Simulation summary

[DD-RSH-CAM] cubic magnesium cadmium telluride Mg3CdTe4 in #215, Au(i) center, ordered alloy (remark: a lower state may be missing; spin-orbit coupling matters here, and is left out; less sure for a partly filled d or f shell; this method missed its lab check): ε(+/−) − Ev = 2.48 eV, Ec − ε(+/−) = 0.88 eV
[HSE06 hybrid DFT] Sn on Ga's site near the interface of amorphous HfO2 on amorphous InGaZnO4, 6.2 Å into the amorphous InGaZnO4 from interface 1, at a site bonded to 4 O (remark: one site in one model; shallow levels aren't counted): most stable charge state over the full EF range of the a-InGaZnO4 bandgap = 1 e
[PBEsol with a finer k-mesh on r2SCAN+rVV10 geometries] shorted FeCAP made of (001)-oriented Pca21 Hf0.5Zr0.5O2 and (100)-oriented, oxygen-terminated IrO2 electrodes, 8 cation planes thick, ordered alloy, rutile IrO2 strained to fit the film, abrupt single-domain model, polarization counted from cubic fluorite, with 1/2 O added and 1/2 H added for each outermost cation at its top interface (remark: not checked against measurements): ΔE (Pup state minus P_down state) = -0.89 J/m^2
[optB88-vdW//rev-vdW-DF2] the reaction cyclo[C(CH2)CHCHCHCH]* + O* → cyclo[C(CH)CHCHCHCH]* + OH* on Ir(100) (remark: not checked against measurements): reaction energy relative to isolated adsorbed species, without coadsorbate interactions = 0.19 eV
[HSE06 hybrid DFT] zinc-blende GaP in #216, Cd(Ga)-V(P), lowest-energy configuration for each charge state (remark: the spin is unsure; not checked against measurements): change in defect formation energy at -1.5% volumetric strain under hydrostatic deformation, charge state -2, Fermi level at the VBM = -119 meV, change in defect formation energy at +1.5% volumetric strain under hydrostatic deformation, charge state -2, Fermi level at the VBM = 100 meV, ΔEf at -2% biaxial strain in the (001) plane, lowest-energy defect orientation, q = -2, EF = E_VBM = -705 meV, ΔEf at +2% biaxial strain in the (001) plane, lowest-energy defect orientation, q = -2, EF = E_VBM = -291 meV, formation energy at -1% strain under [110] uniaxial stress relative to the unstrained crystal, charge state -2, energetically most favourable orientation, Fermi level at the valence band maximum = -260 meV, formation energy at +1% strain under [110] uniaxial stress relative to the unstrained crystal, charge state -2, energetically most favourable orientation, Fermi level at the valence band maximum = -100 meV
[r2SCAN meta-GGA] tetragonal molybdenum silicide MoSi2 in #139, interstitial chlorine diffusion, kick-out of Si by Cl, highest saddle point for 3D diffusion, Cl coordinated by 4 Si and 2 Mo, host Si atoms displaced from their lattice sites: net Bader charge of chlorine = -1.15 e, Cl Bader volume = 14.8 Å3
[B3LYP-D4/C-PCM] breaking of the Si-O bond in Si((CH2)3NH2)(OH)2-OSiH3 by H3PO4 in water (a low-k film or silane monolayer modelled as a cluster), microsolvated by 3 extra waters, 1 mol/L etchant, associative route (remark: this method missed its lab check): Gibbs free energy increase at 25 °C between the two points that define the ωB97M-V barrier = 65.2 kJ/mol
[ωB97X-D3(BJ)] reactant complex of the gas-phase abstraction Mo(PhEt)2 + CH3 → Mo(cyclo[C(CHCH3)CHCHCHCHCH])(PhEt) + CH4, doublet; PhEt: ethylbenzene: molar entropy at 298 K and 1 bar referenced to the isolated reactants = -98.1 J/(mol K), net charge of the first reactant fragment from Hirshfeld population analysis = 0.00 e, summed atomic spin populations Σρ_spin of the reactant 1 fragment = 0.02
[transition-state theory on r2SCAN+rVV10] single B adatom on the W(100) surface (remark: this method missed its lab check on barriers; the slab's magnetism may be an artefact): single-path hopping rate in the most favorable direction at 25 °C = 5.6e-25 s⁻¹, single-path hopping rate in the most favorable direction at 100 °C = 1.9e-17 s⁻¹, single-path hopping rate in the most favorable direction at 250 °C = 7.1e-09 s⁻¹, single-path hopping rate in the most favorable direction at 400 °C = 0.00041 s⁻¹
[r2SCAN ΔSCF on r2SCAN+rVV10 geometries] bare RuAl(110) surface, surface Al atom (bonded to 6 Ru and 4 Al, and to Mg of the adsorbate; 0.1 Å below the adsorbate-free surface's top heavy atom; one of 2 alike) beside intact adsorbed MgCp2, adsorbed at a surface density of 1.00 × 10¹⁴ per cm² (remark: its lab check passed, but had no case like this; partly dissociated, with a bond stretched by over 18%; at best metastable, as a reacted form is lower): binding energy offset of the aluminum 2p3/2 photoemission peak from the substrate's own peak = 0.22 eV, initial-state component of the Al 2p3/2 binding energy shift with respect to the substrate line = 0.43 eV, ΔBE_final(Al 2p3/2) vs. substrate peak = -0.21 eV
[HSE06 on r2SCAN geometries] non-crystalline In–Ga–Zn oxide with [In]:[Ga]:[Zn] = 5:1:6, In atom (with a share of the trapped electrons; neighbours O at 2.08, 2.16 and 2.19 Å; H at 2.24 Å; nearest metal Zn at 2.56 Å; 1.97 Å from the defect) at an O vacancy with one H 3.7 Å away (charge -1; as H on metal; the missing O was bonded to 2 In and 2 Zn; the metals nearest to the vacant site are Zn at 1.8 Å, In at 2.0 Å, Zn at 2.3 Å, In at 2.7 Å and In at 3.4 Å) (remark: such values missed their lab check, which had only other elements; a learned potential made the glass; it may ionize in a larger cell; metals trap two of the electrons, and in HSE06 such forms are almost never as stable as charge +1): ¹¹⁵In quadrupolar coupling constant C_Q = 272 MHz, ηQ = 0.85
[LAK on r2SCAN geometries] non-crystalline In–Ga–Zn oxide with [In]:[Ga]:[Zn] = 2:1:2, Zn atom (bonded to 4 O; 3.79 Å from the defect) at an O vacancy holding two H (charge +2; as one H on metal and a hydroxyl; the missing O was bonded to 2 In and 1 Zn; nearest metals In at 1.8 Å, Zn at 2.5 Å, Zn at 2.7 Å, In at 2.8 Å and Zn at 3.2 Å) (remark: such values missed their lab check; a learned potential made the glass; the structure isn't a minimum in HSE06; includes a lasting rearrangement of the glass): zinc-67 quadrupolar coupling C_Q = 26.9 MHz